DFT results

Compound, Symmetry, Theory, Shear modulus G [GPa], Young's modulus [GPa]
AgInSiS4, "I-4, #82", r²SCAN, 15, 39